First-principles data

## Ta2WTi2C5 (tantalum tungsten titanium carbide) in P3m1, trigonal, on the lattice of Ta2WMo2C5
optPBE-vdW results
D(E) averaged from about 0.2 eV below to about 0.2 eV above E_F: 0.613 states/eV per atom

## intermetallic Au2AgAl in C2/m, monoclinic, on the lattice of Au2AgZn
BEEF-vdW results
calculated energy gap: 0.0 eV

## MoRuP (molybdenum ruthenium phosphide) in P-62m, hexagonal
r²SCAN results
atomic volume: 14 Å³ per atom

## VOCl2Br in C2/m, monoclinic
rVV10 results
remark: doubtful
conduction-band effective mass: 2.24 m0

## W3Te5Se in Cm, monoclinic, on the lattice of W3Te5S
r²SCAN+rVV10 results
remark: without LO-TO splitting
top zone-centre optical mode: 262 cm^-1

## BaPbNb2O6 (barium lead niobium oxide) in Fm-3m, cubic, at 7.5 GPa
r²SCAN results
atomic volume: 13 Å³ per atom

## Y2VBiO8 (yttrium vanadium bismuth oxide) in I-4m2, tetragonal
HSE results
calculated direct band gap: 3.346 eV

## intermetallic Ti2Sn in P63/mmc, hexagonal
HSE results
remark: without LO-TO splitting
top zone-centre optical mode: 295 cm^-1

## ordered Mg0.5Hg0.5S in C2/m, monoclinic
PET-OMat-S (machine-learned potential) results
atomic volume: 25 Å³ per atom

## ScInW2N6 (scandium indium tungsten nitride) in Pm, monoclinic
HSE results
remark: doubtful: it includes the strain energy of another functional's geometry
mixing enthalpy with respect to P21/m ScWN3 and P21/m InWN3: 18.50 meV atom⁻¹

## Na2Ga2OSe3 in C2, monoclinic, +1% uniaxial strain along [010]
r²SCAN results
atomic volume: 22 Å³ per atom

## In3AlAs2Bi2 in P3m1, on the lattice of In3AlAs2Sb2
r²SCAN+D4 results
D(E) averaged from about 0.2 eV below to about 0.2 eV above E_F: 0.083 states/eV per atom

## intermetallic PtAg2 in Cmcm, orthorhombic
GGA-PBEsol results
e-ph coupling constant: 0.088
mean free path of electrons at 300 K: 44.78 nm

## intermetallic TaIrCu in Cmcm, orthorhombic
HSE results
heat of formation: -0.5 eV/atom

## LiAuH2 in R-3m, +3% uniaxial strain along [0001]
optB88-vdW results
atomic volume: 11 Å³ per atom

## Heusler TiRu2Sn in Fm-3m, cubic
optPBE-vdW results
remark: without LO-TO splitting
top zone-centre optical mode: 217 cm^-1